Computed values

Cs2HfI6 [Fm-3m] / r2SCAN+rVV10 / specific heat cv at 298 K: 0.184 kJ/(kg K)
RbLu(SO4)2 [P2/c] / r2SCAN / specific heat cv at 298 K: 0.441 kJ/(kg K)
silver nickel aluminum fluoride AgNiAlF6 [P-31c] / r2SCAN+U / specific heat cv at 298 K: 0.595 kJ/(kg K)
Tl3PS4 (thallium tetrathiophosphate) [Pnma] / r2SCAN+rVV10 / specific heat cv at 298 K: 0.235 kJ/(kg K)
LiYSiO4 [P2_1/c] / r2SCAN / specific heat cv at 298 K: 0.640 kJ/(kg K)
cobalt vanadium oxide CoVO3 [P-1] / r2SCAN+U / specific heat cv at 298 K: 0.597 kJ/(kg K)
BaMnH9 [P63/mmc] / r2SCAN / specific heat cv at 298 K: 0.573 kJ/(kg K)
NaAlI4 (sodium aluminum iodide) [Pnma] / r2SCAN+rVV10 / specific heat cv at 298 K: 0.257 kJ/(kg K)
ordered Ba0.25Sr0.75Te [Pm-3m] / r2SCAN+rVV10 / specific heat cv at 298 K: 0.215 kJ/(kg K)
TlMo2O2Cl7 [Pmmn] / r2SCAN+U+rVV10 / specific heat cv at 298 K: 0.393 kJ/(kg K)
sodium thallium rhodium fluoride NaTl2RhF6 [Fm-3m] / r2SCAN / specific heat cv at 298 K: 0.340 kJ/(kg K)
BaMn(CO3)F2 [P6_3/m] / r2SCAN+U / specific heat cv at 298 K: 0.511 kJ/(kg K)
Ag2PdIrF8 [P-1] / r2SCAN / specific heat cv at 298 K: 0.386 kJ/(kg K)
KScH2As2O8 [C2/c] / r2SCAN / specific heat cv at 298 K: 0.638 kJ/(kg K)
BeS (beryllium monosulfide) [P4_2/mnm] / r2SCAN / specific heat cv at 298 K: 0.891 kJ/(kg K)
barium titanium oxide Ba2Ti6O13 [C2/m] / r2SCAN+U / specific heat cv at 298 K: 0.524 kJ/(kg K)
Ga2O3 (gallium sesquioxide) [P6_3/mmc] / r2SCAN / specific heat cv at 298 K: 0.496 kJ/(kg K)
TlLu(CO3)2 [C2/c] / r2SCAN / specific heat cv at 298 K: 0.327 kJ/(kg K)
Ag6V2O5(AsO4)2 [C2/c] / r2SCAN / specific heat cv at 298 K: 0.409 kJ/(kg K)
AgIn4AlTe8 [P-42m] / r2SCAN+rVV10 / specific heat cv at 298 K: 0.209 kJ/(kg K)
magnesium chromium nitride Mg3CrN4 [Pmn2_1] / r2SCAN / specific heat cv at 298 K: 0.758 kJ/(kg K)
AgHfO(PO4) [C2/c] / r2SCAN / specific heat cv at 298 K: 0.358 kJ/(kg K)
BaSrLaBiO6 [Pc] / r2SCAN / specific heat cv at 298 K: 0.317 kJ/(kg K)
SrVO3Cl [Pnma] / r2SCAN / specific heat cv at 298 K: 0.532 kJ/(kg K)